Computed values

Within PBEsol ΔSCF on r2SCAN+rVV10 geometries, a C atom (in C5H5Ru; bonded to H, 2 C and Ru; one of 5 alike) of the adsorbed product of the step RuCp2 → Ru(C5H5)* + C5H5* on pristine TiN (100) facet (adsorption density 0.86 nm⁻²) (remark: its lab check passed, but had no case like this; the product may have lower forms) is found to have a core-level C 1s binding energy (from the Fermi level, calibrated to one measured line) of 284.82 eV.
A C atom (in C2F3O2; bonded to 3 F and C) of the adsorbed product of the step OH* + CF3COOH → O2CCF3* + H2O on hydroxylated α-Al2O3(0001), with 15.3 bridging OH per nm² (coverage 0.73 per nm²) was studied in PBEsol ΔSCF on r2SCAN+rVV10 geometries (remark: its lab check passed, but had no case like this; the product may have lower forms), where its core-level C 1s binding energy (from the vacuum level of the adsorbate-free surface, calibrated to one measured line) equals 296.62 eV.
A C atom (in C6H16MoN3; bonded to 3 H and N; one of 2 alike) of the adsorbed product of the step O-Mo(NtBu)2(NMe2)* → O-Mo(NtBu)(NMe2)(NH)* + Me2C=CH2 (earlier: Mo(NtBu)2(NMe2)2 binds at O-H and loses NMe2 as HNMe2) on (101)-oriented α-cristobalite SiO2 with a single-silanol surface concentration of 4.9 × 10¹⁴ cm⁻² (adsorption density 0.61 nm⁻²) was studied in PBEsol ΔSCF on r2SCAN+rVV10 geometries (remark: its lab check passed, but had no case like this; the product may have lower forms), where its core-level C 1s binding energy (from the vacuum level of the adsorbate-free surface, calibrated to one measured line) equals 291.31 eV.
Within HSE06 ΔSCF on r2SCAN+rVV10 geometries, a C atom (in C2H5; bonded to 2 H and C, and to In of the surface) of reacted InEt3 (split into C4H10In (on O) and C2H5 (on In)) on bare a-InGaZnO4 (adsorption density 0.86 nm⁻²) (remark: its lab check passed, but had no case like this; one small patch, and a learned potential made the glass; other products may be lower) is found to have a core-level C 1s binding energy (from the vacuum level of the adsorbate-free surface, calibrated to one measured line) of 289.98 eV.
A C atom (in C8H13HfO; bonded to 3 H and C) of the adsorbed product of the step O-H* + Hf(MeCp)2Me(OMe) → O-Hf(MeCp)Me(OMe)* + MeCpH on hydroxylated monoclinic HfO2(-111), with 2.3 terminal OH and 2.3 bridging OH per nm² (coverage 0.76 per nm²) was studied in PBEsol ΔSCF on r2SCAN+rVV10 geometries (remark: its lab check passed, but had no case like this; the product may have lower forms), where its core-level C 1s binding energy (from the vacuum level of the adsorbate-free surface, calibrated to one measured line) equals 290.10 eV.
Within PBEsol ΔSCF on r2SCAN+rVV10 geometries, a C atom (bonded to H and 2 C, and to Si of the surface) of intact adsorbed Pt(MeCp)Me3 on clean Si(100)-p(2×2) surface with asymmetric dimers (adsorption density 0.85 nm⁻²) (remark: its lab check passed, but had no case like this; partly dissociated, with a bond stretched by over 18%; at best metastable, as a reacted form is lower) is found to have a core-level C 1s binding energy (from the vacuum level of the adsorbate-free surface, calibrated to one measured line) of 289.56 eV.
Within RPBE ΔSCF on r2SCAN+rVV10 geometries, a C atom (in C5O5W; bonded to O and W; one of 3 alike) of reacted W(CO)6 (split into C5O5W (on W) and CO (on W)) on bare W(110) (coverage 0.88 per nm²) (remark: its lab check passed, but had no case like this; other products may be lower) is found to have a core-level C 1s binding energy (from the Fermi level, calibrated to one measured line) of 285.77 eV.
A C atom (bonded to H and 2 C, and to Mo of the surface; C-C 1.43 to 1.45 Å, C-surface Mo 2.55 Å; one of 3 alike) of intact adsorbed benzene on clean Mo(110) (adsorption density 0.89 nm⁻²) was studied in RPBE ΔSCF on r2SCAN+rVV10 geometries (remark: its lab check passed, but had no case like this), where its core-level C 1s binding energy (from the Fermi level, calibrated to one measured line) equals 284.53 eV.
Within RPBE ΔSCF on r2SCAN+rVV10 geometries, a C atom (bonded to 3 H and C; one of 4 alike) of gaseous bis(acetylacetonato)platinum (Pt(acac)2) (isolated, in vacuum) (remark: its lab check passed, but lacked some of these elements) is found to have a core-level C 1s binding energy (from the vacuum level, calibrated to one measured line) of 290.51 eV and a core-level C 1s binding-energy shift (relative to C bonded to 4 H in gaseous CH4) of -0.33 eV.
A C atom (bonded to H, N and C, and to Si of the surface) of intact adsorbed pyrrole on (111)-oriented CoSi2 with a bare surface ending in the atomic planes Si, Co, Si (adsorption density 0.91 nm⁻²) was studied in PBEsol ΔSCF on r2SCAN+rVV10 geometries (remark: its lab check passed, but had no case like this), where its core-level C 1s binding energy (from the Fermi level, calibrated to one measured line) equals 285.48 eV.
A C atom (in C5H16NSi2; bonded to 3 H and Si; one of 5 alike) of reacted SiMe3(NHSiMe3) (split into C5H16NSi2 (on Ru) and CH3 (on Ru)) on pristine RuAl (110) facet (adsorption density 1.00 nm⁻²) was studied in PBEsol ΔSCF on r2SCAN+rVV10 geometries (remark: its lab check passed, but had no case like this; other products may be lower), where its core-level C 1s binding energy (from the Fermi level, calibrated to one measured line) equals 284.11 eV.
Within PBEsol ΔSCF on r2SCAN+rVV10 geometries, a C atom (in C9H24HfN3; bonded to 3 H and N; C-N 1.46 Å; one of 2 alike) of the adsorbed product of the step N-H* + Hf(NEtMe)4 → N-Hf(NEtMe)3* + HNEtMe on β-Si3N4(0001) surface with 6.0 NH2 and 6.0 NH groups per nm² (adsorption density 0.67 nm⁻²) (remark: its lab check passed, but had no case like this; the product may have lower forms) is found to have a core-level C 1s binding energy (from the vacuum level of the adsorbate-free surface, calibrated to one measured line) of 289.14 eV.
Within r2SCAN ΔSCF on r2SCAN+rVV10 geometries, a C atom (bonded to 3 H and Si; one of 2 alike) of intact adsorbed SiMe2(NMe2)2 on Ir(111) with a quarter monolayer of O adsorbed at fcc hollows in a (2×2) pattern (adsorption density 0.98 nm⁻²) (remark: its lab check passed, but had no case like this) is found to have a core-level C 1s binding energy (from the Fermi level, calibrated to one measured line) of 284.18 eV.
Within PBEsol ΔSCF on r2SCAN+rVV10 geometries, a C atom (bonded to H and 2 C; one of 3 alike) of intact adsorbed pyridine on clean Cu(111) (adsorption density 1.14 nm⁻²) (remark: its lab check passed, but had no case like this; a charge-transfer final state, so the main line may lie higher) is found to have a core-level C 1s binding energy (from the Fermi level, calibrated to one measured line) of 285.03 eV.
Within PBEsol ΔSCF on r2SCAN+rVV10 geometries, a C atom (bonded to 2 H and 2 C; one of 2 alike) of gaseous tricarbonyl(1,3-cyclohexadiene)ruthenium (Ru(chd)(CO)3) (isolated, in vacuum) (remark: its lab check passed, but lacked some of these elements) is found to have a core-level C 1s binding energy (from the vacuum level, calibrated to one measured line) of 290.66 eV and a core-level C 1s binding-energy shift (relative to C bonded to 4 H in gaseous CH4) of -0.18 eV.
A C atom (in C9H9O3Ru; bonded to 2 H and C, and to Pt of the surface) of the adsorbed product of the step Ru(dmbd)(CO)3 → C9H9O3Ru* + H* (Ru(dmbd)(CO)3 dissociates at a C-H bond of one of the diene's methyls; dmbd = 2,3-dimethylbutadiene) on clean Pt(111) (adsorption density 0.94 nm⁻²) was studied in r2SCAN ΔSCF on r2SCAN+rVV10 geometries (remark: its lab check passed, but had no case like this; the program warned about the relaxation's electronic state; the product may have lower forms), where its core-level C 1s binding energy (from the Fermi level, calibrated to one measured line) equals 283.61 eV.
Within r2SCAN ΔSCF on r2SCAN+rVV10 geometries, a C atom (bonded to H, C and S, and to O of the surface) of intact adsorbed thiophene on Ru(0001), with a quarter layer of O in hcp hollows (2×2) (coverage 0.99 per nm²) (remark: its lab check passed, but had no case like this; partly dissociated, with a bond stretched by over 18%; a bond of the surface opens) is found to have a core-level C 1s binding energy (from the Fermi level, calibrated to one measured line) of 285.70 eV.